Relaxed structures from a DFT study of these cases:
- a Ge dangling bond (backed by two Si and one Ge) with N in place of the Ge near the interface of SiO2 on relaxed Si0.5Ge0.5(001)
- a Ge dangling bond (backed by two Si and one Ge) near the interface of SiO2 on relaxed Si0.5Ge0.5(001)

They can include metastable forms and reference structures, such as a clean host or a free molecule. Learned potentials proposed many of the starting structures, and made any amorphous part.

A periodic cell (Ge46H3NO72Si89, charge -2), relaxed in r2SCAN:
211
Lattice="11.1006 0 0 0 11.1006 0 0.0499 0.6202 30.3851" pbc="T T T"
O 10.477 5.505 0.126
O 10.964 0.374 0.308
O 5.377 9.19 0.397
O 3.537 10.971 0.426
Ge 6.646 1.165 0.522
Ge 1.699 7.329 0.501
Si 4.708 4.789 0.704
Si 6.623 6.311 0.742
Si 0.969 1.486 0.794
Si 9.939 10.29 0.81
Si 9.53 4.442 0.912
Si 5.858 8.315 1.711
Si 2.72 0.335 1.814
Ge 5.634 2.938 1.923
Si 2.868 5.746 1.891
Ge 0.112 8.579 1.933
Si 8.243 0.172 2.05
Ge 10.982 3.036 2.118
Si 8.207 5.659 2.319
Ge 4.248 7.197 3.239
Ge 4.132 1.594 3.295
Si 1.465 4.39 3.316
Si 6.989 9.75 3.3
Si 1.543 9.913 3.3
Ge 9.74 7.183 3.36
Ge 9.604 1.576 3.473
Si 6.947 4.178 3.553
Ge 0.047 0.132 4.71
Si 2.794 3 4.717
Ge 0.046 5.728 4.732
Ge 5.524 5.688 4.748
Si 2.866 8.55 4.705
Ge 5.547 11.189 4.652
Si 8.377 8.533 4.773
Si 8.334 2.932 4.936
Ge 1.44 1.575 6.109
Ge 1.474 7.143 6.107
Ge 7.002 7.09 6.122
Si 4.171 9.897 6.127
Si 9.735 9.892 6.145
Ge 6.939 1.473 6.171
Si 4.122 4.345 6.152
Si 9.744 4.359 6.172
Si 2.81 0.165 7.508
Ge 0.046 2.979 7.537
Ge 5.554 2.968 7.528
Si 2.776 5.706 7.529
Si 8.358 5.702 7.538
Ge 0.054 8.539 7.531
Ge 5.579 8.527 7.506
Si 8.355 11.217 7.541
Ge 9.722 1.546 8.913
Ge 4.135 1.584 8.944
Si 1.437 4.346 8.93
Si 6.998 4.326 8.916
Ge 4.164 7.1 8.908
Ge 9.711 7.123 8.922
Si 1.478 9.899 8.917
Si 6.971 9.884 8.91
Si 2.803 3.029 10.341
Si 8.361 2.958 10.291
Ge 5.572 5.68 10.318
Ge 11.109 5.679 10.311
Si 2.821 8.515 10.307
Si 8.313 8.532 10.277
Ge 0.071 11.256 10.311
Ge 5.575 11.261 10.313
Si 9.68 9.897 11.608
Ge 1.481 1.6 11.733
Ge 6.995 1.595 11.714
Si 9.703 4.304 11.699
Ge 1.453 7.071 11.692
Ge 6.965 7.133 11.701
Si 4.175 9.882 11.695
Si 4.16 4.37 11.775
Ge 11.02 8.463 12.939
Si 8.302 5.659 13.036
Si 8.387 11.257 13.033
Ge 0.056 3.02 13.136
Ge 5.594 8.573 13.13
Si 2.847 11.254 13.085
Ge 5.552 2.967 13.153
Si 2.815 5.747 13.207
Si 1.27 9.898 14.211
Ge 9.718 6.979 14.405
Si 7.064 9.954 14.45
Ge 9.675 1.617 14.464
Si 6.905 4.452 14.509
Ge 4.333 1.398 14.586
Si 1.514 4.281 14.611
Ge 4.054 7.328 14.618
Si 8.373 8.455 15.717
Si 8.302 3.07 15.803
Ge 11.098 11.224 15.769
Si 2.823 2.72 15.94
Ge 5.472 5.854 15.95
Si 2.541 8.881 15.858
Ge 0.108 5.754 15.957
Ge 5.635 10.933 16.098
N 2.991 10.313 16.608
Si 10.143 9.381 16.939
Si 2.036 0.528 16.95
Si 7.141 1.505 17.058
Si 0.841 7.784 17.097
Si 4.208 4.21 17.192
Si 6.95 7.3 17.217
Ge 9.843 4.173 17.284
H 10.823 3.096 17.767
O 8.381 0.985 18.079
O 7.669 6.222 18.206
Si 5.521 2.602 18.322
O 3.279 5.023 18.345
O 6.354 8.428 18.271
O 9.734 9.825 18.491
O 1.892 0.601 18.616
O 4.362 1.512 18.762
O 1.043 7.637 18.757
Si 8.812 5.444 19.026
Si 8.866 11.009 19.163
Si 2.925 1.481 19.48
O 0.881 5.139 19.515
O 2.213 2.923 19.569
Si 2.357 4.504 19.566
O 9.838 6.561 19.639
Si 6.499 9.102 19.721
O 6.129 3.098 19.765
Si 0.34 6.637 19.803
O 7.524 10.347 19.814
O 9.801 0.644 20.299
O 8.092 4.752 20.325
O 5.031 9.587 20.254
Si 6.65 4.196 20.794
O 7.024 7.987 20.812
O 5.548 5.382 20.896
O 3.19 1.006 21.007
O 2.972 4.915 21.008
O 3.819 7.383 21.052
O 0.702 7.067 21.323
Si 4.149 5.869 21.515
Si 4.254 8.879 21.487
Si 10.401 11.378 21.753
O 2.965 9.706 21.987
O 9.976 9.841 21.995
O 0.902 11.451 22.005
O 6.806 3.468 22.231
Si 2.501 11.255 22.171
Si 6.792 7.977 22.409
O 5.355 8.697 22.698
O 9.708 1.21 22.879
Si 0.497 6.822 22.891
O 6.832 6.475 23
O 4.147 5.791 23.14
O 7.946 8.75 23.2
O 10.999 5.363 23.254
Si 9.51 9.055 23.307
O 10.495 7.816 23.501
O 3.037 0.621 23.638
Si 6.471 3.056 23.744
O 1.888 7.029 23.685
O 5.077 2.264 23.886
Si 9.188 1.921 24.221
O 7.581 2.001 24.258
O 9.759 3.405 24.256
Si 3.177 6.31 24.324
Si 10.07 4.941 24.506
Si 7.115 5.912 24.489
O 6.473 4.426 24.634
O 9.611 9.915 24.639
Si 3.985 1.394 24.695
O 8.713 5.802 24.662
O 2.766 5.038 25.221
O 3.928 7.388 25.264
O 3.074 2.446 25.514
O 9.679 1.185 25.58
O 6.509 6.967 25.575
O 4.675 11.509 25.806
O 10.875 5.116 25.893
Si 10.112 10.762 25.869
O 0.624 10.652 26.014
Si 3.156 3.871 26.252
Si 5.165 7.558 26.29
O 5.226 9.115 26.748
O 4.596 4.13 26.94
Si 4.481 10.523 27.092
O 9.447 10.167 27.222
O 2.887 10.303 27.289
Si 1.412 10.913 27.407
O 2.133 3.86 27.478
Si 10.609 5.056 27.476
O 4.937 6.662 27.621
O 1.337 1.387 27.7
O 9.106 5.566 27.816
O 10.792 3.534 28.048
Si 5.149 5.121 28.089
O 6.705 4.709 28.24
O 0.579 6.06 28.175
Si 1.162 2.872 28.281
O 5.007 11.134 28.518
Si 10.143 9.673 28.595
O 0.605 10.147 28.582
O 10.195 8.083 28.793
Si 7.972 5.4 28.956
Si 0.185 7.034 29.415
O 4.411 4.967 29.521
O 7.439 6.797 29.626
H 7.415 2.297 29.665
O 1.572 2.861 29.834
O 9.321 10.334 29.81
O 8.581 4.442 30.13
Si 5.053 11.264 30.165
H 2.772 8.945 30.343

A periodic cell (Ge46H3NO72Si89, charge -1, net moment 1 μB), relaxed in r2SCAN:
211
Lattice="11.1006 0 0 0 11.1006 0 0.0499 0.6202 30.3851" pbc="T T T"
O 10.616 5.399 0.167
O 10.989 0.402 0.315
O 5.389 9.218 0.408
O 3.558 11.006 0.416
Ge 6.668 1.184 0.514
Ge 1.746 7.351 0.529
Si 4.729 4.805 0.72
Si 0.985 1.52 0.81
Si 6.632 6.339 0.754
Si 9.957 10.32 0.802
Si 9.554 4.435 0.926
Si 5.871 8.344 1.72
Si 2.749 0.371 1.807
Ge 5.673 2.96 1.93
Si 2.898 5.765 1.916
Ge 0.143 8.614 1.935
Si 8.262 0.196 2.054
Ge 10.986 3.037 2.159
Si 8.244 5.697 2.311
Ge 4.162 1.624 3.297
Si 1.48 4.412 3.327
Ge 4.274 7.223 3.256
Si 7.009 9.778 3.309
Si 1.577 9.952 3.305
Ge 9.772 7.219 3.362
Ge 9.617 1.584 3.503
Si 6.989 4.214 3.553
Ge 5.573 0.123 4.661
Ge 0.081 0.162 4.725
Si 2.825 3.032 4.72
Ge 0.075 5.764 4.74
Si 2.903 8.591 4.717
Ge 5.567 5.724 4.754
Si 8.409 8.568 4.778
Si 8.364 2.969 4.951
Ge 1.472 1.616 6.119
Si 4.155 4.384 6.148
Ge 7.041 7.127 6.133
Ge 1.502 7.189 6.107
Ge 6.964 1.512 6.178
Si 9.778 4.399 6.187
Si 4.215 9.93 6.152
Si 9.768 9.926 6.153
Si 2.835 0.2 7.518
Si 8.394 0.163 7.543
Ge 5.583 3.01 7.528
Si 2.818 5.763 7.518
Ge 0.082 8.577 7.539
Ge 5.648 8.573 7.538
Ge 0.092 3.032 7.554
Si 8.395 5.747 7.554
Ge 4.162 1.625 8.933
Ge 9.759 1.591 8.913
Si 1.474 4.434 8.932
Si 7.027 4.368 8.916
Ge 4.206 7.148 8.909
Ge 9.743 7.176 8.941
Si 1.498 9.937 8.931
Si 7.057 9.931 8.955
Si 8.402 3.008 10.283
Si 2.845 3.102 10.306
Ge 5.617 5.737 10.317
Ge 0.049 5.764 10.337
Si 2.854 8.553 10.309
Ge 0.091 11.299 10.327
Ge 5.609 11.307 10.297
Si 8.417 8.596 10.361
Ge 7.036 1.628 11.682
Ge 1.492 1.7 11.672
Si 4.205 4.41 11.75
Si 9.729 4.374 11.685
Ge 1.499 7.148 11.743
Ge 7.005 7.187 11.712
Si 4.21 9.925 11.673
Si 9.818 9.935 11.757
Si 2.917 0.299 12.976
Si 8.367 5.738 13.046
Ge 5.638 3.047 13.104
Ge 0.058 3.075 13.112
Ge 5.603 8.61 13.133
Si 8.377 11.287 13.052
Si 2.833 5.744 13.18
Ge 0.15 8.573 13.196
Ge 9.57 1.76 14.406
Si 1.394 10.316 14.387
Ge 4.413 1.471 14.485
Si 6.932 4.538 14.495
Ge 9.784 7.025 14.458
Si 7.063 9.96 14.487
Si 1.508 4.318 14.591
Ge 4.055 7.324 14.579
Si 2.865 2.734 15.813
Si 8.252 3.138 15.815
Si 8.392 8.463 15.76
Ge 10.876 11.398 15.78
Ge 5.472 5.873 15.934
N 2.375 10.24 15.873
Ge 0.124 5.755 16.011
Ge 5.596 10.98 16.077
Si 2.986 8.682 16.345
Si 1.902 0.62 16.727
Si 10.187 9.405 16.954
Si 7.144 1.514 17.061
Si 4.216 4.18 17.139
Si 6.948 7.295 17.238
Si 0.918 7.771 17.175
Ge 9.822 4.168 17.309
H 10.767 3.05 17.765
O 8.39 0.972 18.055
O 7.667 6.22 18.225
Si 5.545 2.616 18.318
O 3.232 4.967 18.251
O 6.339 8.421 18.276
O 2.136 0.393 18.355
O 9.77 9.851 18.501
O 4.449 1.484 18.786
O 1.036 7.584 18.83
Si 8.796 5.433 19.059
Si 8.851 11.007 19.168
Si 2.96 1.373 19.358
O 2.177 2.792 19.356
O 0.863 5.031 19.445
Si 2.335 4.382 19.464
O 6.118 3.179 19.734
O 9.85 6.517 19.67
Si 6.474 9.093 19.732
Si 0.353 6.523 19.828
O 7.494 10.345 19.778
O 4.99 9.555 20.243
O 9.752 0.637 20.329
O 8.076 4.772 20.366
Si 6.619 4.236 20.813
O 7.018 8.004 20.831
O 3.076 0.904 20.895
O 3.005 4.767 20.886
O 5.528 5.429 20.919
O 3.721 7.342 20.955
Si 4.064 5.837 21.45
O 0.773 6.832 21.355
Si 4.178 8.819 21.445
Si 10.335 11.339 21.788
O 2.893 9.654 21.948
O 9.947 9.786 21.986
O 0.836 11.433 22.022
Si 2.436 11.207 22.133
O 6.749 3.464 22.222
Si 6.746 7.985 22.428
O 5.26 8.615 22.667
O 9.607 1.134 22.921
Si 0.392 6.642 22.9
O 6.864 6.489 23.016
O 3.977 5.8 23.065
O 7.845 8.852 23.221
O 10.944 5.166 23.279
O 10.224 7.556 23.255
Si 9.45 8.95 23.259
O 3.006 0.598 23.576
Si 6.385 3.067 23.733
O 5.038 2.198 23.839
O 1.706 6.96 23.798
Si 9.125 1.824 24.295
O 7.547 2.108 24.292
Si 3.083 6.286 24.323
O 9.911 3.196 24.503
Si 7.056 5.862 24.495
O 6.26 4.447 24.59
Si 10.051 4.783 24.574
O 9.82 9.629 24.644
Si 3.947 1.344 24.666
O 8.623 5.535 24.678
O 2.794 4.99 25.227
O 3.89 7.369 25.213
O 3.062 2.398 25.512
O 9.422 0.908 25.588
O 6.483 6.947 25.57
O 4.638 11.449 25.765
O 10.86 5.172 25.912
Si 10.082 10.577 25.879
O 0.586 10.7 26.056
Si 3.161 3.821 26.261
Si 5.114 7.525 26.264
O 5.163 9.076 26.747
O 4.59 4.047 26.987
Si 4.45 10.502 27.085
O 9.442 9.933 27.22
O 2.855 10.331 27.317
Si 1.374 10.926 27.45
O 2.114 3.841 27.466
Si 10.613 5.107 27.498
O 4.87 6.609 27.577
O 1.284 1.389 27.79
O 9.114 5.626 27.841
O 10.781 3.584 28.075
Si 5.14 5.093 28.091
O 6.712 4.736 28.233
O 0.599 6.115 28.171
Si 1.139 2.898 28.311
O 5.012 11.121 28.5
Si 10.131 9.611 28.643
O 0.586 10.101 28.598
Si 7.968 5.437 28.962
O 10.175 8.05 28.993
O 4.431 4.971 29.543
Si 0.237 7.014 29.477
O 7.422 6.829 29.631
H 7.452 2.326 29.671
O 9.319 10.384 29.802
O 1.565 2.929 29.862
O 8.581 4.486 30.141
Si 5.068 11.281 30.145
H 2.813 8.964 30.359

A periodic cell (Ge46H3NO72Si89, charge -1, net moment 1 μB), relaxed in r2SCAN:
211
Lattice="11.1006 0 0 0 11.1006 0 0.0499 0.6202 30.3851" pbc="T T T"
O 10.506 5.501 0.144
O 10.969 0.38 0.319
O 5.384 9.201 0.407
O 3.547 10.982 0.431
Ge 6.658 1.172 0.525
Ge 1.714 7.338 0.505
Si 4.717 4.799 0.709
Si 6.632 6.32 0.746
Si 0.975 1.494 0.796
Si 9.944 10.294 0.812
Si 9.541 4.447 0.916
Si 5.866 8.323 1.715
Si 2.728 0.346 1.814
Ge 5.647 2.946 1.923
Si 2.877 5.754 1.897
Ge 0.123 8.587 1.934
Si 8.25 0.178 2.056
Ge 10.989 3.04 2.125
Si 8.218 5.668 2.321
Ge 4.257 7.204 3.244
Ge 4.143 1.604 3.293
Si 1.473 4.396 3.319
Si 6.995 9.757 3.308
Si 1.552 9.921 3.302
Ge 9.751 7.192 3.36
Ge 9.614 1.58 3.478
Si 6.959 4.187 3.554
Ge 0.06 0.139 4.713
Ge 5.55 0.098 4.654
Si 2.807 3.007 4.718
Ge 0.054 5.736 4.732
Ge 5.536 5.697 4.75
Si 2.876 8.559 4.708
Si 8.389 8.54 4.775
Si 8.344 2.94 4.938
Ge 1.454 1.581 6.11
Ge 7.015 7.097 6.123
Ge 1.483 7.15 6.105
Si 4.178 9.906 6.134
Si 9.747 9.899 6.146
Ge 6.948 1.48 6.168
Si 4.135 4.352 6.151
Si 9.755 4.368 6.174
Si 2.816 0.172 7.521
Ge 0.062 2.988 7.533
Ge 5.567 2.974 7.525
Si 2.788 5.715 7.524
Si 8.37 5.71 7.543
Ge 0.063 8.544 7.53
Ge 5.597 8.539 7.503
Si 8.366 11.226 7.536
Ge 4.154 1.592 8.945
Ge 9.732 1.558 8.902
Si 7.008 4.33 8.916
Si 1.451 4.356 8.925
Ge 4.176 7.115 8.895
Ge 9.725 7.13 8.925
Si 1.472 9.905 8.927
Si 6.993 9.891 8.912
Si 2.819 3.039 10.332
Si 8.384 2.968 10.29
Ge 0.025 5.684 10.31
Ge 5.583 5.699 10.3
Si 2.829 8.518 10.301
Si 8.333 8.542 10.288
Ge 0.055 11.265 10.317
Ge 5.6 11.27 10.311
Si 9.683 9.903 11.648
Ge 1.478 1.615 11.708
Ge 7.031 1.597 11.713
Si 9.722 4.314 11.703
Ge 1.465 7.076 11.693
Ge 6.987 7.127 11.693
Si 4.191 9.888 11.675
Si 4.171 4.397 11.752
Si 8.333 5.675 13.044
Ge 11.049 8.47 12.959
Si 2.844 11.261 13.036
Ge 0.072 3.026 13.137
Ge 5.612 3.03 13.098
Ge 5.584 8.547 13.104
Si 8.389 11.268 13.094
Si 2.819 5.744 13.205
Si 1.323 9.895 14.219
Ge 4.301 1.504 14.448
Ge 9.74 6.999 14.421
Ge 9.738 1.611 14.5
Si 6.943 4.464 14.515
Si 7.04 9.889 14.461
Si 1.513 4.297 14.62
Ge 4.081 7.302 14.608
Si 8.34 3.071 15.809
Si 8.409 8.464 15.763
Si 2.67 8.921 15.846
Ge 0.095 11.222 15.796
Si 2.871 2.755 15.915
Ge 5.605 11.119 15.937
Ge 0.136 5.791 15.979
Ge 5.515 5.864 15.958
N 3.282 10.398 16.476
Si 2.2 0.546 16.897
Si 10.198 9.406 16.967
Si 7.146 1.54 17.102
Si 0.925 7.838 17.121
Si 4.247 4.228 17.197
Si 6.971 7.314 17.246
Ge 9.851 4.207 17.324
H 10.827 3.122 17.797
O 8.382 0.941 18.055
O 3.28 5.024 18.319
O 7.665 6.25 18.26
O 6.344 8.468 18.252
Si 5.56 2.65 18.369
O 9.767 9.832 18.515
O 2.034 0.541 18.558
O 4.428 1.555 18.834
O 1.109 7.658 18.775
Si 8.831 5.492 19.073
Si 8.873 11.001 19.181
Si 2.959 1.483 19.485
O 2.199 2.907 19.496
Si 2.362 4.491 19.542
O 0.895 5.15 19.493
O 9.881 6.616 19.619
Si 6.486 9.108 19.726
O 6.235 3.165 19.759
Si 0.383 6.655 19.808
O 7.521 10.347 19.813
O 5.014 9.59 20.243
O 9.791 0.663 20.306
O 8.136 4.832 20.398
Si 6.688 4.253 20.836
O 7.008 7.989 20.806
O 5.555 5.409 20.902
O 3.168 1.028 21.017
O 2.999 4.88 20.975
O 3.795 7.382 21.033
O 0.744 7.048 21.332
Si 4.139 5.873 21.508
Si 4.231 8.878 21.478
Si 10.387 11.39 21.768
O 2.947 9.717 21.97
O 9.972 9.847 21.984
O 0.889 11.469 22.014
Si 2.487 11.264 22.183
O 6.813 3.494 22.254
Si 6.778 7.986 22.409
O 5.333 8.695 22.684
O 9.677 1.208 22.888
Si 0.496 6.813 22.899
O 6.832 6.49 23.008
O 4.117 5.798 23.127
O 7.926 8.784 23.183
O 11.01 5.349 23.257
Si 9.498 9.054 23.293
O 10.454 7.79 23.453
O 3.037 0.623 23.642
O 1.871 7.045 23.714
Si 6.463 3.076 23.766
O 5.074 2.269 23.883
Si 9.183 1.921 24.244
O 7.578 2.033 24.285
O 9.795 3.387 24.284
Si 3.171 6.321 24.333
Si 10.08 4.932 24.514
Si 7.116 5.923 24.499
O 6.444 4.45 24.646
O 9.637 9.89 24.634
Si 3.985 1.401 24.701
O 8.712 5.778 24.652
O 2.774 5.048 25.23
O 3.945 7.397 25.255
O 3.074 2.455 25.514
O 9.659 1.159 25.59
O 6.526 6.988 25.581
O 4.675 11.517 25.809
O 10.881 5.138 25.897
Si 10.113 10.742 25.873
O 0.625 10.654 26.02
Si 3.159 3.877 26.259
Si 5.174 7.568 26.292
O 5.227 9.124 26.753
O 4.598 4.128 26.952
Si 4.483 10.531 27.097
O 9.449 10.137 27.221
O 2.889 10.314 27.299
Si 1.411 10.918 27.413
O 2.133 3.866 27.481
Si 10.615 5.069 27.48
O 4.941 6.665 27.617
O 1.332 1.393 27.707
O 9.113 5.582 27.821
O 10.792 3.545 28.048
Si 5.155 5.127 28.092
O 6.711 4.717 28.246
O 0.588 6.069 28.182
Si 1.16 2.879 28.282
O 5.015 11.142 28.522
Si 10.145 9.669 28.602
O 0.605 10.148 28.588
O 10.198 8.082 28.824
Si 7.978 5.411 28.958
Si 0.198 7.036 29.427
O 4.419 4.981 29.528
O 7.445 6.807 29.632
H 7.435 2.307 29.675
O 1.57 2.871 29.837
O 9.323 10.344 29.812
O 8.59 4.455 30.134
Si 5.062 11.273 30.166
H 2.787 8.957 30.356

A periodic cell (Ge46H3NO72Si89), relaxed in r2SCAN:
211
Lattice="11.1006 0 0 0 11.1006 0 0.0499 0.6202 30.3851" pbc="T T T"
O 10.51 5.483 0.152
O 10.954 0.372 0.329
O 5.373 9.197 0.416
O 3.539 10.978 0.435
Ge 6.649 1.164 0.525
Ge 1.705 7.331 0.504
Si 4.705 4.791 0.714
Si 6.619 6.314 0.749
Si 0.96 1.487 0.795
Si 9.928 10.285 0.813
Si 9.53 4.439 0.916
Si 5.856 8.317 1.719
Si 2.718 0.343 1.813
Ge 5.642 2.94 1.924
Si 2.866 5.75 1.902
Ge 0.116 8.581 1.933
Si 8.237 0.171 2.062
Ge 10.978 3.033 2.129
Si 8.21 5.664 2.322
Ge 4.246 7.2 3.249
Ge 4.134 1.602 3.292
Si 1.462 4.39 3.321
Si 6.983 9.752 3.316
Si 1.545 9.917 3.302
Ge 9.743 7.189 3.359
Ge 9.605 1.574 3.482
Si 6.953 4.183 3.555
Ge 0.055 0.135 4.714
Ge 5.536 0.097 4.657
Si 2.802 3.004 4.719
Ge 0.045 5.733 4.733
Ge 5.531 5.694 4.75
Si 2.87 8.559 4.712
Si 8.384 8.537 4.777
Si 8.339 2.938 4.94
Ge 1.453 1.578 6.113
Si 4.132 4.35 6.15
Ge 1.476 7.148 6.103
Ge 7.012 7.093 6.125
Si 4.168 9.907 6.144
Si 9.743 9.896 6.146
Ge 6.94 1.475 6.165
Si 9.749 4.366 6.178
Si 2.803 0.169 7.538
Ge 0.064 2.987 7.532
Ge 5.565 2.971 7.521
Si 2.786 5.716 7.518
Si 8.366 5.708 7.549
Ge 0.058 8.541 7.53
Ge 5.602 8.545 7.504
Si 8.362 11.226 7.532
Ge 4.159 1.592 8.948
Ge 9.725 1.561 8.894
Si 7.003 4.324 8.916
Si 1.452 4.36 8.921
Ge 4.172 7.124 8.882
Ge 9.727 7.129 8.931
Si 1.447 9.903 8.943
Si 7.006 9.888 8.919
Si 2.818 3.042 10.324
Si 8.395 2.973 10.29
Ge 0.029 5.684 10.313
Ge 5.577 5.708 10.279
Si 2.824 8.516 10.297
Si 8.346 8.541 10.306
Ge 5.615 11.272 10.311
Ge 11.115 11.264 10.333
Ge 1.453 1.624 11.682
Ge 7.058 1.593 11.716
Si 9.729 4.318 11.711
Si 4.167 4.419 11.73
Ge 1.465 7.078 11.698
Ge 7 7.104 11.682
Si 4.196 9.888 11.655
Si 9.668 9.896 11.712
Ge 5.661 3.093 13.037
Ge 11.082 8.473 13.002
Si 2.837 11.276 12.98
Ge 0.071 3.024 13.144
Si 8.355 5.681 13.06
Ge 5.576 8.512 13.068
Si 2.807 5.735 13.208
Si 8.361 11.267 13.176
Si 1.397 9.898 14.238
Ge 4.271 1.606 14.304
Ge 9.749 7.013 14.449
Ge 9.786 1.594 14.545
Si 6.972 4.456 14.527
Si 6.964 9.825 14.502
Si 1.494 4.307 14.635
Ge 4.118 7.263 14.591
Si 8.322 3.014 15.834
Si 8.426 8.476 15.813
Si 2.824 8.947 15.833
Ge 0.201 11.214 15.831
Ge 5.417 11.171 15.81
Si 2.929 2.795 15.879
Ge 0.133 5.799 16.017
Ge 5.556 5.864 15.969
N 3.595 10.473 16.386
Si 2.374 0.593 16.85
Si 10.246 9.425 16.997
Si 7.062 1.478 17.127
Si 1.002 7.883 17.15
Si 4.282 4.241 17.209
Si 6.985 7.316 17.284
Ge 9.811 4.197 17.386
H 10.792 3.109 17.846
O 8.317 0.845 18.018
O 3.262 4.999 18.297
O 7.646 6.256 18.318
O 6.317 8.478 18.25
Si 5.601 2.698 18.419
O 2.22 0.491 18.5
O 9.789 9.829 18.538
O 1.171 7.675 18.796
O 4.49 1.661 19.015
Si 8.833 5.532 19.138
Si 8.85 10.97 19.195
O 2.142 2.878 19.441
Si 2.976 1.494 19.52
Si 2.337 4.465 19.519
O 0.886 5.158 19.463
O 9.91 6.674 19.577
O 6.445 3.259 19.682
Si 6.455 9.088 19.747
Si 0.409 6.67 19.809
O 7.507 10.312 19.831
O 4.979 9.573 20.245
O 9.754 0.667 20.303
O 8.176 4.95 20.517
O 6.968 7.962 20.816
Si 6.73 4.298 20.87
O 2.991 4.833 20.946
O 5.529 5.382 20.892
O 3.09 1.029 21.049
O 3.766 7.355 21.019
O 0.754 7.023 21.339
Si 4.11 5.845 21.5
Si 4.191 8.853 21.479
Si 10.334 11.377 21.776
O 2.905 9.696 21.957
O 9.89 9.84 21.967
O 0.834 11.425 22.035
Si 2.434 11.235 22.209
O 6.785 3.475 22.251
Si 6.736 7.962 22.424
O 5.29 8.674 22.684
O 9.629 1.203 22.887
Si 0.474 6.797 22.907
O 6.782 6.463 23.013
O 4.069 5.771 23.114
O 7.884 8.756 23.2
O 10.983 5.334 23.256
Si 9.456 9.038 23.289
O 10.422 7.78 23.422
O 3 0.59 23.659
O 1.841 7.034 23.73
Si 6.428 3.057 23.768
O 5.043 2.24 23.866
Si 9.151 1.908 24.256
O 7.547 2.026 24.296
O 9.779 3.367 24.294
Si 3.145 6.303 24.337
Si 10.055 4.915 24.515
Si 7.083 5.9 24.506
O 6.4 4.431 24.645
O 8.679 5.753 24.639
O 9.619 9.874 24.625
Si 3.961 1.378 24.705
O 2.756 5.029 25.234
O 3.933 7.377 25.244
O 3.057 2.439 25.515
O 9.627 1.135 25.592
O 6.506 6.97 25.589
O 4.66 11.5 25.809
O 10.855 5.138 25.895
Si 10.089 10.72 25.874
O 0.602 10.639 26.02
Si 3.141 3.86 26.264
Si 5.151 7.552 26.296
O 5.2 9.107 26.755
O 4.578 4.109 26.961
Si 4.463 10.518 27.099
O 9.427 10.108 27.219
O 2.868 10.312 27.302
Si 1.387 10.908 27.414
O 2.11 3.852 27.481
Si 10.594 5.067 27.48
O 4.911 6.648 27.618
O 1.296 1.382 27.708
O 9.093 5.582 27.822
O 10.768 3.543 28.048
Si 5.133 5.113 28.098
O 0.571 6.066 28.178
Si 1.132 2.87 28.281
O 6.692 4.711 28.252
O 5 11.128 28.524
Si 10.124 9.655 28.605
O 0.583 10.134 28.589
O 10.176 8.071 28.846
Si 7.96 5.407 28.959
Si 0.186 7.026 29.429
O 4.402 4.97 29.537
O 7.427 6.802 29.636
H 7.434 2.303 29.683
O 1.547 2.863 29.836
O 9.305 10.339 29.815
O 8.576 4.454 30.137
Si 5.051 11.265 30.165
H 2.78 8.952 30.363
